CuAg$_{2}$P$_{2}$O$_{7}$ (C2/c)
functional: DFT (r2SCAN)
C11: 98.2 GPa
C12: 53.9 GPa
C13: 64.6 GPa
C22: 64.3 GPa
C23: 52.3 GPa
C33: 109 GPa

AlPtFeTi (F$\bar{4}$3m)
functional: DFT (r2SCAN)
enthalpy of formation: -0.8 eV/atom

CuCa (P6$_{3}$/mmc)
functional: r²SCAN+rVV10
Im ε$_{inter}$ at ħω = 3 eV: 3.9
Im ε$_{inter}$ at ħω = 5 eV: 2.5

PuGaTl$_{2}$Br$_{6}$ (P2$_{1}$/c)
functional: r²SCAN+U
average Bader charge of Tl: 0.72 e
average Bader charge of Ga: 0.70 e
average Bader charge of Pu: 1.93 e
average Bader charge of Br: -0.68 e